Formula, Space group, Method, Resistivity at 300 K of a square wire 8 nm wide in r2SCAN [μΩ cm]
KNaTaWO6, R3m, r²SCAN, 40.6
HfNb6Mo5, "P4/mmm, No. 123", r²SCAN, 25.3
V2CH, "P3m1, No. 156", r²SCAN, 24.1
ScHfN2, "I4_1/amd, No. 141", r²SCAN, 20.0
HfBeGe, "P6_3/mmc, No. 194", r²SCAN, 64.5
ScCuAl4, P4/mmm, r²SCAN, 22.7
ordered ZnGa0.25Al1.75, "P3m1, No. 156", r²SCAN, 10.3
Ti3B2C2, R-3m, r²SCAN, 37.7
SmMg3Bi, "P4/nmm, No. 129", r²SCAN, 37.5
Ni3PdSi4, "Pm, No. 6", r²SCAN, 19.0
Pt3In2Sb, "Cmcm, No. 63", r²SCAN, 27.7
Ni3Be2Si4, "Imm2, No. 44", r²SCAN, 21.2
HfTi3B4C2, R3m, r²SCAN, 35.5
LiCaYPd2, "Pnma, No. 62", r²SCAN, 59.0
YCuSi2, "Cmcm, No. 63", r²SCAN, 37.2
ScHfZnGa3Al10, P4mm, r²SCAN, 25.5
rock-salt HfN, Fm-3m, r²SCAN, 21.9
Lu2BC2, I4/mmm, r²SCAN, 19.0
LuHfPbC, "P6_3mc, No. 186", r²SCAN, 23.8
Ti5Al2C3, R-3m, r²SCAN, 20.0
Hf2B2C, "R-3m, No. 166", r²SCAN, 31.1
SmNiBN, "P4/nmm, No. 129", r²SCAN, 37.1
YCuZn4, "P-6m2, No. 187", r²SCAN, 21.4
Sr2AgO3, "Immm, No. 71", r²SCAN, 14.0
ErNi2P2, "I4/mmm, No. 139", r²SCAN, 26.2
Ti5ReOs4, "R-3m, No. 166", r²SCAN, 23.3
Sc8Bi7Se, Fm-3m, r²SCAN, 55.6
Li4C4Bi, R-3m, r²SCAN, 29.2
HfTi3Ir4GeSb3, "P-4m2, No. 115", r²SCAN, 206.9
ZrMoGe, "Cmce, No. 64", r²SCAN, 69.4
Sc3Zn2Al6Ge, "Pmmm, No. 47", r²SCAN, 28.4
Hf2TlC, "R-3m, No. 166", r²SCAN, 19.2